Crystal & Case & Functional & Remark & Result \\
\hline
a shorted capacitor of wurtzite Al0.67Sc0.33N (0001) between Ti-ended TiN(111) electrodes & 8 cation planes thick, ordered alloy with zigzag chains of the rarer cation, rock-salt TiN strained to fit the film, single domain, with 1/3 N added for each outermost cation at its top interface, polarized toward the top interface, at the interface that the polarization points away from & r²SCAN+rVV10 & not checked against measurements; the electrode is strained by up to 5.6% & interfacial N–Ti contact density (N in the film, Ti in the electrode) 25.3 per nm²; shortest contact distance between film N and electrode Ti atoms 2.22 Å; average N(film)–Ti(electrode) contact distance 2.30 Å; interfacial Al–Ti contact density (Al in the film, Ti in the electrode) 14.5 per nm²; shortest contact distance between film Al and electrode Ti atoms 2.63 Å; average Al(film)–Ti(electrode) contact distance 2.87 Å \\
short-circuited Ti/wz-GaN/Ti heterostructure with all layers (0001)-oriented & 8 cation planes thick, hcp Ti strained to fit the film, single domain, at the interface that the polarization points away from & r²SCAN+rVV10 & not checked against measurements; an electrode reconstructed; an interface reacted & interfacial N–Ti contact density (N in the film, Ti in the electrode) 50.5 per nm²; shortest contact distance between film N and electrode Ti atoms 1.94 Å; average N(film)–Ti(electrode) contact distance 2.10 Å; interfacial Ga–Ti contact density (Ga in the film, Ti in the electrode) 37.5 per nm²; shortest contact distance between film Ga and electrode Ti atoms 2.53 Å; average Ga(film)–Ti(electrode) contact distance 2.79 Å \\
hexagonal wurtzite GaN(0001) slab between the Ti-terminated (111) surfaces of two TiC electrodes shorted together & 8 cation planes thick, rock-salt TiC strained to fit the film, abrupt single-domain model, at the interface that the polarization points toward & r²SCAN+rVV10 & not checked against measurements; the film reconstructed here & interfacial N–Ti contact density (N in the film, Ti in the electrode) 34.2 per nm²; shortest contact distance between film N and electrode Ti atoms 2.31 Å; average N(film)–Ti(electrode) contact distance 2.32 Å; interfacial Ga–Ti contact density (Ga in the film, Ti in the electrode) 34.2 per nm²; shortest contact distance between film Ga and electrode Ti atoms 3.02 Å; average Ga(film)–Ti(electrode) contact distance 3.03 Å \\
short-circuited TiB$_{2}$(0001)/Al$_{0.75}$Sc$_{0.25}$N(0001)/TiB$_{2}$(0001) capacitor with a wurtzite film and Ti-terminated electrodes & 8 cation planes thick, ordered alloy with zigzag chains of the rarer cation, AlB2-type TiB2 strained to fit the film, abrupt single-domain model, at the interface that the polarization points toward & r²SCAN+rVV10 & not checked against measurements; the electrode is strained by up to 6.8% & interfacial N–Ti contact density (N in the film, Ti in the electrode) 2.8 per nm²; shortest contact distance between film N and electrode Ti atoms 2.56 Å; average N(film)–Ti(electrode) contact distance 2.56 Å; interfacial Al–Ti contact density (Al in the film, Ti in the electrode) 25.1 per nm²; shortest contact distance between film Al and electrode Ti atoms 2.82 Å; average Al(film)–Ti(electrode) contact distance 2.85 Å \\
a shorted capacitor of wurtzite Al0.67Sc0.33N (0001) on Ti-ended TiN(111) and under Al(111) & 8 cation planes thick, ordered alloy with zigzag chains of the rarer cation, rock-salt TiN and fcc Al strained to fit the film, abrupt single-domain model, polarized toward the top interface, at the interface that the polarization points away from & r²SCAN+rVV10 & not checked against measurements; the bottom electrode is strained by up to 5.6% & interfacial N–Ti contact density (N in the film, Ti in the electrode) 25.3 per nm²; shortest contact distance between film N and electrode Ti atoms 2.23 Å; average N(film)–Ti(electrode) contact distance 2.31 Å; interfacial Al–Ti contact density (Al in the film, Ti in the electrode) 14.5 per nm²; shortest contact distance between film Al and electrode Ti atoms 2.63 Å; average Al(film)–Ti(electrode) contact distance 2.86 Å \\